[PBEsol + Boltzmann transport with a constant mean free path] D1a WNi4, DFT-r2SCAN optimised crystal structure (remark: the same calculation in r2SCAN missed its lab check): single-band carrier concentration at 295 K from the absolute value of the mean RH = 6.99 ×10²² cm⁻³, μH/λ at 295 K (mean free path λ in nm) = 0.747 cm2/V·s
[LAK + Boltzmann transport with a constant mean free path] Zr2CuGe4 in Cmcm, no. 63, r²SCAN geometry, c < a < b setting (remark: the same calculation in r2SCAN missed its lab check; so anisotropic that a polycrystal's value can lie far from the mean): single-band carrier concentration at 295 K from the absolute value of the mean RH = 0.701 ×10²² cm⁻³, μH/λ at 295 K (mean free path λ in nm) = 3.83 cm2/V·s
[PBEsol + Boltzmann transport with a constant mean free path] HfRhSn in P-62c, r2SCAN structure (remark: the same calculation in r2SCAN missed its lab check; so anisotropic that a polycrystal's value can lie far from the mean): single-band carrier concentration at 295 K from the absolute value of the mean RH = 0.487 ×10²² cm⁻³
[HSE06 + Boltzmann transport with a constant mean free path] Zr3Cu2Zn in Fd-3m, no. 227, DFT-r2SCAN optimised crystal structure (remark: the same calculation in r2SCAN missed its lab check): single-band carrier concentration at 295 K from the absolute value of the mean RH = 3.03 ×10²² cm⁻³, μH/λ at 295 K (mean free path λ in nm) = 1.14 cm2/V·s
[LAK + Boltzmann transport with a constant mean free path] LaRhSi3 in I4mm, no. 107, DFT-r2SCAN optimised crystal structure (remark: the same calculation in r2SCAN missed its lab check): single-band carrier concentration at 295 K from the absolute value of the mean RH = 6.10 ×10²² cm⁻³, μH/λ at 295 K (mean free path λ in nm) = 0.597 cm2/V·s
[r²SCAN+SOC + Boltzmann transport with a constant mean free path] KRh2P2 in I4/mmm, no. 139, DFT-r2SCAN optimised crystal structure (remark: the same calculation in r2SCAN missed its lab check; so anisotropic that a polycrystal's value can lie far from the mean; numerically unsure, as it hardly conducts in one direction): single-band carrier concentration at 295 K from the absolute value of the mean RH = 1.24 ×10²² cm⁻³
[r²SCAN+SOC + Boltzmann transport with a constant mean free path] Y3Au2 in P4/mbm, no. 127, DFT-r2SCAN optimised crystal structure (remark: the same calculation in r2SCAN missed its lab check): single-band carrier concentration at 295 K from the absolute value of the mean RH = 0.729 ×10²² cm⁻³, μH/λ at 295 K (mean free path λ in nm) = 2.34 cm2/V·s
[PBEsol + Boltzmann transport with a constant mean free path] MgAu2Ga in P63/mmc, r2SCAN structure (remark: the same calculation in r2SCAN missed its lab check; so anisotropic that a polycrystal's value can lie far from the mean): single-band carrier concentration at 295 K from the absolute value of the mean RH = 2.32 ×10²² cm⁻³, μH/λ at 295 K (mean free path λ in nm) = 1.92 cm2/V·s
[HSE06 + Boltzmann transport with a constant mean free path] BaAu5 in P6/mmm, r2SCAN structure (remark: the same calculation in r2SCAN missed its lab check; so anisotropic that a polycrystal's value can lie far from the mean): single-band carrier concentration at 295 K from the absolute value of the mean RH = 3.47 ×10²² cm⁻³, μH/λ at 295 K (mean free path λ in nm) = 1.34 cm2/V·s
[PBEsol + Boltzmann transport with a constant mean free path] CaAu2Ge2 in I4/mmm, no. 139, DFT-r2SCAN optimised crystal structure (remark: the same calculation in r2SCAN missed its lab check): single-band carrier concentration at 295 K from the absolute value of the mean RH = 6.68 ×10²² cm⁻³, μH/λ at 295 K (mean free path λ in nm) = 0.660 cm2/V·s
[PBEsol + Boltzmann transport with a constant mean free path] Tl2PdSe2 in Pbam, no. 55, r²SCAN geometry, c < a < b setting (remark: the same calculation in r2SCAN missed its lab check; without dispersion, so weakly bound layers or chains may lie too far apart; it has a gap, or nearly one, in some functional, so may be no metal; so anisotropic that a polycrystal's value can lie far from the mean): single-band carrier concentration at 295 K from the absolute value of the mean RH = 0.0699 ×10²² cm⁻³, μH/λ at 295 K (mean free path λ in nm) = 6.92 cm2/V·s
[LAK + Boltzmann transport with a constant mean free path] Au2Ga in Cmc21, no. 36, r²SCAN meta-GGA geometry, axes labelled b, c, a from longest to shortest (remark: the same calculation in r2SCAN missed its lab check): single-band carrier concentration at 295 K from the absolute value of the mean RH = 1.87 ×10²² cm⁻³, μH/λ at 295 K (mean free path λ in nm) = 1.34 cm2/V·s
[HSE06 + Boltzmann transport with a constant mean free path] LaOs4Sb12 in Im-3, r2SCAN structure (remark: the same calculation in r2SCAN missed its lab check): single-band carrier concentration at 295 K from the absolute value of the mean RH = 0.292 ×10²² cm⁻³, μH/λ at 295 K (mean free path λ in nm) = 5.78 cm2/V·s
[HSE06 + Boltzmann transport with a constant mean free path] Zr5Pb3 in P63/mcm, no. 193, DFT-r2SCAN optimised crystal structure (remark: the same calculation in r2SCAN missed its lab check): single-band carrier concentration at 295 K from the absolute value of the mean RH = 2.76 ×10²² cm⁻³, μH/λ at 295 K (mean free path λ in nm) = 0.758 cm2/V·s
[r²SCAN+SOC + Boltzmann transport with a constant mean free path] Ta3Ge in I-4, no. 82, DFT-r2SCAN optimised crystal structure (remark: the same calculation in r2SCAN missed its lab check): single-band carrier concentration at 295 K from the absolute value of the mean RH = 0.815 ×10²² cm⁻³, μH/λ at 295 K (mean free path λ in nm) = 1.78 cm2/V·s
[HSE06 + Boltzmann transport with a constant mean free path] HfB12 in Fm-3m, no. 225, DFT-r2SCAN optimised crystal structure (remark: the same calculation in r2SCAN missed its lab check): single-band carrier concentration at 295 K from the absolute value of the mean RH = 2.74 ×10²² cm⁻³, μH/λ at 295 K (mean free path λ in nm) = 1.75 cm2/V·s
[r²SCAN + Boltzmann transport with a constant mean free path] Heusler LaAg2In, DFT-r2SCAN optimised crystal structure (remark: this method missed its lab check; the lattice has imaginary phonons at 295 K in one or more functionals): single-band carrier concentration at 295 K from the absolute value of the mean RH = 1.63 ×10²² cm⁻³, μH/λ at 295 K (mean free path λ in nm) = 2.02 cm2/V·s
[HSE06 + Boltzmann transport with a constant mean free path] Ni3P in I-4, r2SCAN structure (remark: the same calculation in r2SCAN missed its lab check; so anisotropic that a polycrystal's value can lie far from the mean): single-band carrier concentration at 295 K from the absolute value of the mean RH = 25.6 ×10²² cm⁻³, μH/λ at 295 K (mean free path λ in nm) = 0.149 cm2/V·s
[r²SCAN+SOC + Boltzmann transport with a constant mean free path] D024 HfPt3, DFT-r2SCAN optimised crystal structure (remark: the same calculation in r2SCAN missed its lab check): single-band carrier concentration at 295 K from the absolute value of the mean RH = 0.519 ×10²² cm⁻³, μH/λ at 295 K (mean free path λ in nm) = 1.41 cm2/V·s
[HSE06 + Boltzmann transport with a constant mean free path] ZrNi2Al5 in I4/mmm, no. 139, DFT-r2SCAN optimised crystal structure (remark: the same calculation in r2SCAN missed its lab check; so anisotropic that a polycrystal's value can lie far from the mean): single-band carrier concentration at 295 K from the absolute value of the mean RH = 2.73 ×10²² cm⁻³, μH/λ at 295 K (mean free path λ in nm) = 1.38 cm2/V·s
[PBEsol + Boltzmann transport with a constant mean free path] ScRu2 in P63/mmc, r2SCAN structure (remark: the same calculation in r2SCAN missed its lab check; so anisotropic that a polycrystal's value can lie far from the mean): single-band carrier concentration at 295 K from the absolute value of the mean RH = 6.82 ×10²² cm⁻³, μH/λ at 295 K (mean free path λ in nm) = 0.921 cm2/V·s
[LAK + Boltzmann transport with a constant mean free path] CsCu4Se3 in P4/mmm, r2SCAN structure (remark: the same calculation in r2SCAN missed its lab check; so anisotropic that a polycrystal's value can lie far from the mean): single-band carrier concentration at 295 K from the absolute value of the mean RH = 0.587 ×10²² cm⁻³, μH/λ at 295 K (mean free path λ in nm) = 3.20 cm2/V·s
[r²SCAN+SOC + Boltzmann transport with a constant mean free path] Ag3Sb in Pmmn, r2SCAN structure, axes a < c < b (remark: the same calculation in r2SCAN missed its lab check): single-band carrier concentration at 295 K from the absolute value of the mean RH = 0.542 ×10²² cm⁻³, μH/λ at 295 K (mean free path λ in nm) = 3.61 cm2/V·s
[HSE06 + Boltzmann transport with a constant mean free path] Y3Cu4Si4 in Immm, no. 71, crystal structure from r²SCAN, cell edges a, b, c in order of increasing length (remark: the same calculation in r2SCAN missed its lab check; so anisotropic that a polycrystal's value can lie far from the mean): single-band carrier concentration at 295 K from the absolute value of the mean RH = 0.872 ×10²² cm⁻³, μH/λ at 295 K (mean free path λ in nm) = 2.34 cm2/V·s